Simulation summary

- Ca-Cu-Sn compound Ca₂Cu₃Sn [#166]: HISS+SOC calculated band gap 0.00 eV
- cesium silver phosphide (Cs₃Ag₃P₂) [#166]: PET-OMat-S (machine-learned potential) elastic constant C44 4.79 GPa, Poisson's ratio (Hill average) 0.394, longitudinal speed of sound in a polycrystal 2.168 km/s, transverse speed of sound in a polycrystal 0.906 km/s, elastic Debye temperature 94.64 K
- ruthenium nickel silicide (RuNi₂Si₃) [#123]: HISS calculated band gap 0.00 eV
- BAl₃N₂As₂ [#156]: DFT-LDA formation energy -0.10 eV per atom
- In₂SbSe [#123]: r2SCAN meta-GGA (remark: without LO-TO splitting) highest zone-center phonon 164 cm⁻¹
- ordered CuS₀.₂₅Se₀.₂₅Te₀.₅ [#156]: r2SCAN+rVV10+SOC density of states within about 0.2 eV of the Fermi level 0.721 states/eV per atom
- strontium magnesium germanide (SrMg₃Ge₂) [#224]: PET-OMAD-S (machine-learned potential) transverse speed of sound in a polycrystal 2.372 km/s, elastic Debye temperature 266.9 K
- Y-Au-In-Ga compound YAuInGa₄ [#123]: r2SCAN meta-GGA formation energy -0.36 eV per atom